Calculated properties

With r2SCAN+rVV10, we obtain for Ag3AuI4 (P-43m) a net moment of 0.0 μB per atom.
Calculations on monoclinic WI4Br2 (C2/m) with rev-vdW-DF2 yield a net moment of 0.0 μB per atom.
With r²SCAN, we obtain for tetragonal CsCd4As3 (P4/mmm) a net moment of 0.0 μB per atom.
Calculations on cubic LiZrCu2 (Fm-3m) with r²SCAN yield a net moment of 0.0 μB per atom.
Calculations on trigonal Hf3CN2 (P-3m1) with r²SCAN yield a net moment of 0.0 μB per atom.
Calculations on tetragonal MgC2 (P42/mnm) with rev-vdW-DF2 yield a net moment of 0.0 μB per atom.
With GGA-PBEsol, we obtain for Sr2N (P-3m1) a net moment of 0.0 μB per atom.
Calculations on triclinic Rb2Se2O5 (P1) with r²SCAN yield a net moment of 0.0 μB per atom.
With r²SCAN, we obtain for CdIn3 (Pm-3m) a net moment of 0.0 μB per atom.
With HSE, we obtain for Ba2ZnTeO6 (Fm-3m) a net moment of 0.0 μB per atom.
Calculations on RbNaTe (Pnma) with r2SCAN+rVV10 yield a net moment of 0.0 μB per atom.
Calculations on orthorhombic K2ZnOS (Fmmm) with r²SCAN yield a net moment of 0.0 μB per atom.
Calculations on rhombohedral HfS2 (R-3m) with r2SCAN+rVV10 yield a net moment of 0.0 μB per atom.
Calculations on Cu2In3 (P-3m1) with r²SCAN yield a net moment of 0.0 μB per atom.
Calculations on Zr2Tl2Pb5C (P-3m1) with r²SCAN yield a net moment of 0.0 μB per atom.
With r2SCAN+D4, we obtain for monoclinic Cu4SBr2 (P21) a net moment of 0.0 μB per atom.
With r²SCAN, we obtain for orthorhombic SrGeH (Cmcm) a net moment of 0.0 μB per atom.
Calculations on rhombohedral Co2Ge3Te3 (R-3) with r2SCAN+rVV10 yield a net moment of 0.0 μB per atom.
Calculations on orthorhombic RaAuH2 (Cmcm) with r²SCAN yield a net moment of 0.0 μB per atom.
Calculations on tetragonal MgPtH (P4/mmm) with GGA-PBEsol yield a net moment of 0.0 μB per atom.
Calculations on InTeCl (P21/m) with r2SCAN+rVV10 yield a net moment of 0.0 μB per atom.
Calculations on cubic Mg5Pd4As3 (P-43m) with r²SCAN yield a net moment of 0.0 μB per atom.
With r2SCAN+rVV10, we obtain for SrIr2Si2 (I4/mmm) a net moment of 0.0 μB per atom.
With r²SCAN, we obtain for orthorhombic RbLiS (Pnma) a net moment of 0.0 μB per atom.
Calculations on tetragonal BaCuIn6 (P4/mmm) with r²SCAN yield a net moment of 0.0 μB per atom.
With r2SCAN+rVV10, we obtain for rhombohedral CuSbBr (R-3m) a net moment of 0.0 μB per atom.
Calculations on monoclinic ordered Hf0.5Ti0.5SeS2 (Pm) with r2SCAN+D4 yield a net moment of 0.0 μB per atom.
With r2SCAN+rVV10, we obtain for orthorhombic PbZrO3 (Pnma) a net moment of 0.0 μB per atom.
Calculations on BiSbS2I2 (Pmc21) with r2SCAN+rVV10 yield a net moment of 0.0 μB per atom.
With HSE06+D3, we obtain for CdSb2Po2I4 (P3m1) a net moment of 0.0 μB per atom.
With vdW-DF-cx, we obtain for tetragonal K2InBr3 (I4/mmm) a net moment of 0.0 μB per atom.
Calculations on half-Heusler LiCdP (F-43m) with HSE yield a net moment of 0.0 μB per atom.